Simulation summary

Formula; Symmetry; Case; Method; Remark; Result; measured
Ag5InAsO6; No. 149; +1.5% biaxial strain in the (0001) plane, other dimensions held; GGA-PBEsol; -; "electronic DOS in a window of about ±0.4 eV centered on the Fermi energy 0.135 states/eV per atom; strain energy Es 4.860 meV per atom; mean in-plane stress σ∥ (positive = tensile) 4.094 GPa"; -
MoWTe4; -; 2D sheet; GGA-PBE; -; electron affinity 3.59 eV; -
FeZnAsCl; Cm; +1.2% biaxial strain in the (001) plane; DFT-LDA; doubtful; electronic DOS in a window of about ±0.4 eV centered on the Fermi energy 0.925 states/eV per atom; -
TlGeI3; No. 160; -; DFT-LDA; -; volume 37.6 A^3/atom; -
Pb4Hg4S7Se; No. 8; -; DFT-LDA; doubtful; directionally averaged hole effective mass (harmonic mean) 0.494 m_e; -
defect chalcopyrite ZnAl2Se4; -; -3% uniaxial strain along [001]; DFT-LDA; -; wavenumber of the lowest-lying optical phonon at the Brillouin zone centre (negative if imaginary) 83.98 cm-1; -
BaNi2Ga9; No. 191; -; GGA-PBE; -; ΔHf -0.33 eV atom⁻¹; -
CdCl2; No. 166; -1% biaxial strain in the (0001) plane; PBE+D3(BJ); -; "length of lattice vector a 3.818 Å; lattice parameter c 17.75 Å; mass density 4.077 g/cc; ⟨dNN⟩ 2.645 Å; shortest Cd–neighbor distance in the first coordination shell 2.645 Å; distance from cadmium to the furthest atom in its first coordination sphere 2.645 Å"; "unstrained CdCl2 (CdCl2 type, R-3m): a = 3.845, c = 17.457 Å; unstrained CdCl2 (R-3m): density 4.08 g/cm³"
CaCd2S3; Cmmm; -; LAK; -; electronic DOS in a window of about ±0.2 eV centered on the Fermi energy 0.075 states/eV per atom; -
In3GaP3As; No. 44; Imm2 order with 42% unlike pairs; GGA-PBE; -; volume 25.8 A^3/atom; -
Pb2CGe; No. 160; -; optB86b-vdW; -; ΔHf 1.02 eV atom⁻¹; -
CoPt2Ni3; No. 8; -; MACE-MPA-0 (machine-learned potential); -; wavenumber of the lowest-lying optical phonon at the Brillouin zone centre (negative if imaginary) 94.72 cm-1; -
Sc2GaAlO6; No. 8; -; r²SCAN; -; avg. 1NN shell distance (Sc site) 2.125 Å; -
Cs2RbTaO8; No. 121; +3% biaxial strain in the (001) plane; GGA-PBE; -; directionally averaged hole effective mass (harmonic mean) 5.045 m_e; -
BaFe2TiO6; No. 123; -; rigid-ion Morse (force field); -; wavenumber of the lowest-lying optical phonon at the Brillouin zone centre (negative if imaginary) -257.6 cm-1; -
TbTe; I4/mmm; -; GGA-PBE; "not the ground state; doubtful: the run may have ended in a false, metastable or unconverged electronic or spin state"; "electronic DOS in a window of about ±0.4 eV centered on the Fermi energy 3.084 states/eV per atom; maximum local spin moment 5.490 μ_B"; -